When F on O's site next to interstitial H in cubic Sc2O3 [Ia-3] (charge -1, C1 symmetry) is calculated with PBEsol at r²SCAN's lattice, the length of the shortest H–Sc bond at the defect center in a supercell of 80 lattice sites with single-k-point sampling is 1.970 Å and the length of the shortest F–Sc bond at the defect center in a supercell of 80 lattice sites with single-k-point sampling is 2.181 Å.